Calculated properties

compound  symmetry  case  theory  result  measured
trigonal SnGeSi  P3m1  +2% biaxial strain in the (0001) plane, other dimensions held  SevenNet-l3i5 (machine-learned potential)  wavenumber of the lowest-lying optical phonon at the Brillouin zone centre (negative if imaginary) 49.67 cm⁻¹  -
trigonal V3Ta2NbC6 (vanadium tantalum niobium carbide)  P-3m1  -  PET-OMAD-S (machine-learned potential)  shear modulus (VRH average) 164.7 GPa; polycrystalline Young's modulus (Hill) 416.1 GPa; elastic stiffness c11 505.8 GPa; elastic stiffness c12 173.2 GPa; elastic stiffness c13 203.4 GPa; elastic stiffness c33 462.4 GPa  -
rhombohedral ordered Mg0.4Cd0.6S  R-3m  +2% biaxial strain in the (10-10) plane, other dimensions held  HSE06  calculated minimum vertical band gap 2.314 eV  -
rhombohedral V2IrC (vanadium iridium carbide)  R-3m  -  PET-OMat-S (machine-learned potential)  shear modulus (VRH average) 144.2 GPa; polycrystalline Young's modulus (Hill) 365.5 GPa; elastic stiffness c11 467.9 GPa; elastic stiffness c12 120.8 GPa; elastic stiffness c13 166.1 GPa; elastic stiffness c33 521.4 GPa  -
monoclinic La2B2O4SeS  Cm  -  r2SCAN  calculated minimum vertical band gap 3.332 eV  -
trigonal Ca2AsH  P-3m1  -  PBEsol  cell volume per atom 24.3 Å³/atom  -
tetragonal MgPd5Se (magnesium palladium selenide)  P4/mmm  on the lattice of MgPd5Te  PBEsol  ab-plane electron-phonon resistivity at room temperature 32.50 uOhm cm; 300 K lattice-scattering resistivity along c 19.34 uOhm cm; electron-phonon coupling constant λ 0.211; electron MFP at room temperature 11.07 nm  -
tetragonal ordered Cd0.2Hg0.4Zn0.4Se  I-4m2  -  r2SCAN  cell volume per atom 26.5 Å³/atom  -
monoclinic CaBaGeS4  P2_1/m  -  GW (G0W0 from r2SCAN)  calculated band gap E_g 4.27 eV  -
tetragonal BaRuAs (barium ruthenium arsenide)  P4/nmm  -  HSE06  cell volume per atom 28.8 Å³/atom  -
tetragonal ordered In0.2Al0.8P  I-4  -  r2SCAN0  calculated minimum vertical band gap 3.668 eV  -
δ′-NbN  P63/mmc  -0.75% uniaxial strain along [1-100]  HSE06  calculated band gap E_g 0.00 eV  unstrained NbN (δ, cubic, Fm-3m): band gap 0 eV (a metal, no gap)